Relaxed structures from a DFT study of these cases:
- Ge in place of one Ni atom 0.1 Å below the Ni/Si-terminated NiSi(010) surface; axes b < a < c
- Ge in place of one Ni atom 1.6 Å below the Ni/Si-terminated NiSi(010) surface; axes b < a < c
- Ge in place of one Ni atom 3.3 Å below the Ni/Si-terminated NiSi(010) surface; axes b < a < c
- Ge in place of one Ni atom 5.0 Å below the Ni/Si-terminated NiSi(010) surface; axes b < a < c

They can include metastable forms, forms that only their symmetry keeps from distorting, and reference structures, such as a clean host or a free molecule. Many lattices were held, and may come from another functional. Learned potentials proposed many of the starting structures, and made any amorphous part.

A slab (1 Ge, 27 Ni and 28 Si atoms), relaxed in rev-vdW-DF2 with the first 16 atoms held:
56
Lattice="7.6088 0 0 -0.6272 7.5829 0 0 0 23.6" pbc="T T F"
Ni 6.301 1.15 5.5
Ni 0.941 2.583 5.5
Si 3.208 2.787 5.5
Si 6.317 3.427 5.5
Ni 2.183 4.942 5.5
Ni 4.431 6.374 5.5
Si 6.699 6.578 5.5
Si 2.199 7.218 5.5
Si 4.782 0.365 7.181
Si 0.283 1.005 7.181
Ni 2.55 1.209 7.181
Ni 4.799 2.641 7.181
Si 0.664 4.156 7.181
Si 3.774 4.796 7.181
Ni 6.041 5 7.181
Ni 0.681 6.433 7.181
Si 3.192 2.791 8.839
Si 6.317 3.415 8.837
Si 6.688 6.578 8.839
Si 2.204 7.213 8.843
Ni 6.289 1.137 8.867
Ni 0.927 2.574 8.87
Ni 2.174 4.934 8.88
Ni 4.42 6.365 8.877
Si 4.769 0.364 10.542
Si 0.288 0.983 10.519
Ni 2.559 1.213 10.535
Ni 4.791 2.643 10.515
Si 0.643 4.154 10.533
Si 3.776 4.785 10.544
Ni 6.041 4.999 10.524
Ni 0.686 6.441 10.521
Ni 6.302 1.15 12.192
Ni 0.928 2.544 12.186
Si 3.193 2.8 12.218
Si 6.28 3.403 12.191
Ni 2.17 4.93 12.179
Ni 4.418 6.392 12.221
Si 6.694 6.587 12.185
Si 2.217 7.221 12.216
Si 0.587 4.083 13.838
Ni 6.006 5.015 13.78
Ni 0.695 6.392 13.813
Si 4.942 0.494 13.933
Si 0.294 0.9 13.873
Ni 2.6 1.171 13.942
Ni 4.728 2.754 13.944
Si 3.695 4.896 13.963
Ni 0.789 2.429 15.449
Ni 4.656 6.485 15.42
Si 2.444 7.092 15.432
Si 3.022 2.925 15.485
Ni 1.897 4.926 15.494
Si 6.32 3.442 15.551
Si 7.103 5.79 15.786
Ge 6.777 0.637 16.235

A slab (1 Ge, 27 Ni and 28 Si atoms), relaxed in rev-vdW-DF2 with the first 16 atoms held:
56
Lattice="7.6088 0 0 -0.6272 7.5829 0 0 0 23.6" pbc="T T F"
Ni 6.301 1.15 5.5
Ni 0.941 2.583 5.5
Si 3.208 2.787 5.5
Si 6.317 3.427 5.5
Ni 2.183 4.942 5.5
Ni 4.431 6.374 5.5
Si 6.699 6.578 5.5
Si 2.199 7.218 5.5
Si 4.782 0.365 7.181
Si 0.283 1.005 7.181
Ni 2.55 1.209 7.181
Ni 4.799 2.641 7.181
Si 0.664 4.156 7.181
Si 3.774 4.796 7.181
Ni 6.041 5 7.181
Ni 0.681 6.433 7.181
Si 3.195 2.791 8.834
Si 6.325 3.409 8.828
Si 6.692 6.583 8.842
Si 2.201 7.205 8.84
Ni 6.295 1.137 8.865
Ni 0.93 2.573 8.875
Ni 2.171 4.931 8.875
Ni 4.422 6.364 8.871
Si 4.767 0.369 10.523
Si 0.285 0.995 10.537
Ni 2.557 1.213 10.514
Ni 4.803 2.644 10.505
Si 0.643 4.158 10.533
Si 3.777 4.763 10.522
Ni 6.04 4.995 10.505
Ni 0.68 6.437 10.541
Ni 6.293 1.149 12.194
Ni 0.925 2.582 12.179
Si 3.201 2.793 12.203
Si 6.289 3.425 12.212
Ni 2.199 4.929 12.18
Ni 4.416 6.353 12.173
Si 6.657 6.568 12.182
Si 2.221 7.225 12.195
Si 4.808 0.411 13.829
Si 0.648 4.183 13.84
Ni 0.675 6.411 13.752
Si 0.227 0.981 13.921
Ni 2.556 1.192 13.853
Ni 4.77 2.665 13.892
Si 3.782 4.838 13.943
Ni 6.03 4.991 13.932
Ni 0.969 2.554 15.289
Si 6.482 3.202 15.417
Ni 2.145 4.914 15.415
Ni 4.419 6.546 15.476
Si 6.72 6.682 15.486
Si 2.133 7.166 15.494
Si 3.147 2.811 15.608
Ge 5.026 1.45 16.419

A slab (1 Ge, 27 Ni and 28 Si atoms), relaxed in rev-vdW-DF2 with the first 16 atoms held:
56
Lattice="7.6088 0 0 -0.6272 7.5829 0 0 0 23.6" pbc="T T F"
Ni 6.301 1.15 5.5
Ni 0.941 2.583 5.5
Si 3.208 2.787 5.5
Si 6.317 3.427 5.5
Ni 2.183 4.942 5.5
Ni 4.431 6.374 5.5
Si 6.699 6.578 5.5
Si 2.199 7.218 5.5
Si 4.782 0.365 7.181
Si 0.283 1.005 7.181
Ni 2.55 1.209 7.181
Ni 4.799 2.641 7.181
Si 0.664 4.156 7.181
Si 3.774 4.796 7.181
Ni 6.041 5 7.181
Ni 0.681 6.433 7.181
Si 3.189 2.794 8.834
Si 6.322 3.407 8.831
Si 6.676 6.593 8.826
Si 2.221 7.221 8.841
Ni 6.289 1.137 8.874
Ni 0.925 2.565 8.875
Ni 2.179 4.936 8.873
Ni 4.417 6.361 8.878
Ni 2.548 1.217 10.528
Ni 4.791 2.642 10.507
Si 0.65 4.171 10.51
Ni 6.033 4.981 10.509
Ni 0.693 6.451 10.469
Si 4.799 0.362 10.56
Si 0.25 1.023 10.596
Si 3.76 4.797 10.57
Si 6.701 6.545 12.084
Ni 0.936 2.632 12.173
Si 3.203 2.746 12.228
Si 6.334 3.407 12.195
Ni 2.144 4.937 12.21
Ni 4.392 6.361 12.234
Si 2.108 7.228 12.23
Ni 6.298 1.085 12.351
Si 4.371 0.573 13.689
Ni 4.892 2.735 13.845
Si 0.547 4.21 13.857
Si 3.691 4.663 13.902
Ni 6 5.027 13.876
Ni 0.6 6.516 13.885
Ge 1.169 1.416 14.248
Si 6.14 7.278 14.383
Ni 4.236 6.433 15.211
Ni 2.031 5.03 15.359
Si 6.346 1.663 15.645
Si 2.082 7.216 15.651
Ni 4.063 1.387 15.809
Ni 0.467 3.108 15.81
Si 5.369 3.906 15.945
Si 2.81 3.164 16.216

A slab (1 Ge, 27 Ni and 28 Si atoms), relaxed in rev-vdW-DF2 with the first 16 atoms held:
56
Lattice="7.6088 0 0 -0.6272 7.5829 0 0 0 23.6" pbc="T T F"
Ni 6.301 1.15 5.5
Ni 0.941 2.583 5.5
Si 3.208 2.787 5.5
Si 6.317 3.427 5.5
Ni 2.183 4.942 5.5
Ni 4.431 6.374 5.5
Si 6.699 6.578 5.5
Si 2.199 7.218 5.5
Si 4.782 0.365 7.181
Si 0.283 1.005 7.181
Ni 2.55 1.209 7.181
Ni 4.799 2.641 7.181
Si 0.664 4.156 7.181
Si 3.774 4.796 7.181
Ni 6.041 5 7.181
Ni 0.681 6.433 7.181
Si 3.188 2.784 8.84
Si 6.323 3.412 8.829
Si 6.686 6.585 8.835
Si 2.207 7.219 8.848
Ni 6.293 1.141 8.861
Ni 0.931 2.563 8.886
Ni 2.171 4.939 8.859
Ni 4.419 6.367 8.878
Si 4.791 0.382 10.53
Si 0.281 0.972 10.532
Ni 4.794 2.649 10.502
Si 0.631 4.18 10.502
Si 3.762 4.769 10.527
Ni 6.041 5.003 10.49
Ni 0.689 6.447 10.512
Ni 2.561 1.193 10.577
Ni 0.935 2.586 12.135
Ni 4.432 6.356 12.143
Ni 6.34 1.139 12.221
Si 3.197 2.746 12.224
Si 6.333 3.425 12.168
Ni 2.151 4.935 12.175
Si 6.688 6.549 12.202
Si 2.152 7.236 12.294
Si 4.634 0.469 13.722
Si 0.555 1.014 13.811
Ni 4.8 2.713 13.842
Si 3.802 4.781 13.764
Si 0.726 4.094 13.914
Ni 6.087 4.958 13.882
Ni 0.659 6.369 13.884
Ni 6.305 1.116 15.118
Ni 4.366 6.436 15.334
Si 2.225 7.273 15.267
Ni 2.324 4.899 15.44
Si 6.607 6.716 15.432
Ni 0.882 2.528 15.47
Ge 3.184 2.396 15.594
Si 6.378 3.312 15.562
Si 4.553 4.527 16.448

A slab (1 Ge, 27 Ni and 28 Si atoms), relaxed in rev-vdW-DF2 with the first 16 atoms held:
56
Lattice="7.6088 0 0 -0.6272 7.5829 0 0 0 23.6" pbc="T T F"
Ni 6.301 1.15 5.5
Ni 0.941 2.583 5.5
Si 3.208 2.787 5.5
Si 6.317 3.427 5.5
Ni 2.183 4.942 5.5
Ni 4.431 6.374 5.5
Si 6.699 6.578 5.5
Si 2.199 7.218 5.5
Si 4.782 0.365 7.181
Si 0.283 1.005 7.181
Ni 2.55 1.209 7.181
Ni 4.799 2.641 7.181
Si 0.664 4.156 7.181
Si 3.774 4.796 7.181
Ni 6.041 5 7.181
Ni 0.681 6.433 7.181
Si 3.193 2.78 8.843
Si 6.319 3.418 8.842
Si 6.682 6.576 8.836
Si 2.205 7.216 8.846
Ni 6.293 1.138 8.871
Ni 0.932 2.572 8.883
Ni 2.176 4.933 8.865
Ni 4.417 6.362 8.872
Si 4.776 0.355 10.537
Si 0.29 0.983 10.534
Ni 4.796 2.639 10.517
Si 0.637 4.172 10.524
Si 3.767 4.776 10.537
Ni 6.035 5.003 10.525
Ni 0.686 6.437 10.506
Ni 2.563 1.203 10.563
Ni 6.291 1.127 12.196
Ni 0.902 2.589 12.15
Si 3.189 2.75 12.213
Si 6.288 3.393 12.202
Ni 2.185 4.926 12.205
Ni 4.44 6.354 12.214
Si 6.723 6.577 12.21
Si 2.245 7.219 12.213
Ni 6.084 4.947 13.823
Ni 0.745 6.505 13.806
Si 0.319 1.051 13.885
Si 0.678 4.188 13.868
Si 3.793 4.744 13.878
Si 5.028 0.192 14.013
Ni 4.711 2.533 13.956
Ge 2.722 1.064 14.7
Ni 1.003 2.64 15.435
Ni 2.152 5.036 15.433
Ni 6.408 1.063 15.538
Si 6.369 3.396 15.548
Ni 4.664 6.093 15.552
Si 6.896 6.554 15.56
Si 3.385 3.244 15.93
Si 2.786 7.006 16.323

A slab (1 Ge, 27 Ni and 28 Si atoms), relaxed in rev-vdW-DF2 with the first 16 atoms held:
56
Lattice="7.6088 0 0 -0.6272 7.5829 0 0 0 23.6" pbc="T T F"
Ni 6.301 1.15 5.5
Ni 0.941 2.583 5.5
Si 3.208 2.787 5.5
Si 6.317 3.427 5.5
Ni 2.183 4.942 5.5
Ni 4.431 6.374 5.5
Si 6.699 6.578 5.5
Si 2.199 7.218 5.5
Si 4.782 0.365 7.181
Si 0.283 1.005 7.181
Ni 2.55 1.209 7.181
Ni 4.799 2.641 7.181
Si 0.664 4.156 7.181
Si 3.774 4.796 7.181
Ni 6.041 5 7.181
Ni 0.681 6.433 7.181
Si 3.186 2.781 8.849
Si 6.311 3.427 8.846
Si 6.692 6.555 8.842
Ni 6.277 1.142 8.86
Ni 0.925 2.567 8.871
Ni 2.181 4.94 8.877
Ni 4.42 6.366 8.891
Si 2.21 7.22 8.857
Si 0.262 0.906 10.46
Ni 4.803 2.626 10.504
Si 0.6 4.225 10.451
Si 4.799 0.348 10.583
Ni 2.561 1.2 10.586
Si 3.747 4.789 10.572
Ni 6.028 5.027 10.552
Ni 0.709 6.458 10.583
Ni 6.362 1.19 12.264
Ge 0.932 2.584 12.283
Si 3.386 2.788 12.281
Si 6.079 3.501 12.269
Ni 2.175 4.901 12.268
Ni 4.453 6.362 12.255
Si 6.719 6.613 12.286
Si 2.247 7.195 12.285
Si 4.85 0.359 13.962
Ni 2.59 1.194 13.968
Si 3.757 4.824 13.989
Ni 6.039 5.009 13.969
Ni 0.701 6.478 13.965
Si 0.276 0.921 14.146
Ni 4.791 2.644 14.055
Si 0.623 4.26 14.159
Ni 4.409 6.368 15.547
Ni 6.259 1.098 15.612
Ni 0.92 2.558 15.589
Ni 2.2 4.948 15.601
Si 3.159 2.863 15.671
Si 6.383 3.398 15.685
Si 6.68 6.56 15.739
Si 2.292 7.222 15.668

A slab (1 Ge, 27 Ni and 28 Si atoms), relaxed in rev-vdW-DF2 with the first 16 atoms held:
56
Lattice="7.6088 0 0 -0.6272 7.5829 0 0 0 23.6" pbc="T T F"
Ni 6.301 1.15 5.5
Ni 0.941 2.583 5.5
Si 3.208 2.787 5.5
Si 6.317 3.427 5.5
Ni 2.183 4.942 5.5
Ni 4.431 6.374 5.5
Si 6.699 6.578 5.5
Si 2.199 7.218 5.5
Si 4.782 0.365 7.181
Si 0.283 1.005 7.181
Ni 2.55 1.209 7.181
Ni 4.799 2.641 7.181
Si 0.664 4.156 7.181
Si 3.774 4.796 7.181
Ni 6.041 5 7.181
Ni 0.681 6.433 7.181
Ni 6.279 1.157 8.847
Si 3.209 2.86 8.774
Si 2.249 7.128 8.752
Ni 0.911 2.578 8.915
Si 6.281 3.44 8.887
Ni 2.142 4.901 8.933
Ni 4.437 6.332 8.892
Si 6.709 6.562 8.87
Si 4.993 0.275 10.599
Si 0.092 0.973 10.599
Ge 2.544 1.175 10.605
Ni 4.734 2.592 10.597
Si 0.592 4.164 10.592
Si 3.76 4.742 10.593
Ni 6.019 5 10.592
Ni 0.665 6.46 10.591
Ni 0.925 2.574 12.259
Si 6.277 3.432 12.297
Ni 2.146 4.902 12.252
Ni 4.438 6.331 12.297
Si 6.709 6.557 12.313
Ni 6.281 1.154 12.357
Si 3.228 2.869 12.433
Si 2.251 7.126 12.449
Si 4.791 0.355 14.033
Si 0.312 1.006 14.009
Ni 2.572 1.2 14.023
Ni 4.798 2.652 14.049
Si 0.663 4.15 13.994
Si 3.772 4.829 14.031
Ni 6.048 4.976 13.994
Ni 0.657 6.427 14.003
Ni 6.302 1.118 15.553
Ni 0.921 2.563 15.559
Ni 2.145 4.912 15.567
Ni 4.4 6.353 15.594
Si 3.17 2.859 15.686
Si 6.408 3.402 15.664
Si 6.659 6.624 15.66
Si 2.248 7.187 15.69
